First-principles data

| formula | case | functional | remark | result |
|---|---|---|---|---|
| amorphous InGaZnO4 (cooled at 3 K/ps) | Ga atom (bonded to 4 O; 3.49 Å from the defect) at an O vacancy holding two H (charge +2; as one H on metal and a hydroxyl; the missing O was bonded to 1 In, 1 Ga and 1 Zn; nearest metals In at 2.0 Å, Ga at 2.0 Å, Zn at 2.5 Å, Zn at 2.9 Å and Ga at 2.9 Å) | r²SCAN | not checked against measurements; a learned potential made the glass; without the cell's charged background, about 0.2 eV higher per unit of positive charge; with the core hole its sign may differ | initial-state Ga 1s binding energy relative to the average for gallium in the defect-free film 0.13 eV; change in the atom's initial-state Ga 1s binding energy on introducing the defect 0.04 eV |
| α-quartz SiO2(10-10) with 7.6 vicinal silanols per nm² | etch step (*O)3Si(OH) + HF(g) → (*O)3SiF + H2O(g) (HF replacing OH, with a neighbouring group of the surface as the proton's relay), 1.31 nm² surface cell | rev-vdW-DF2//r2SCAN+rVV10 | r2SCAN+rVV10 missed its lab check on barriers; a higher saddle may lie on the way | energy barrier from the adsorbed reactants to the transition state 1.75 eV; transition-state energy minus the sum of the isolated reactant energies 1.12 eV; reverse activation energy relative to the adsorbed products 1.40 eV; largest forward energy span between any two states of the reaction profile, including desorption 1.75 eV |
| Ru(0001)-(2×2) with 0.25 ML of O in hcp sites | C atom (bonded to 3 H and C; one of 3 alike) of intact adsorbed tBuCOOH, coverage = 0.99/nm2 | r2SCAN on r2SCAN+rVV10 geometries | - | ground-state partial charge on C from Bader analysis -0.01 e; highest minus lowest initial-state C 1s core-level shift (CLS) among like atoms 0.23 eV |